First-principles data

With r2SCAN-L, we obtain for In8Al2As8BiSb [Pm, No. 6] an enthalpy of mixing ΔH_mix from the R3m end members In4AlAs4Sb and In4AlAs4Bi of 0.475 meV atom⁻¹.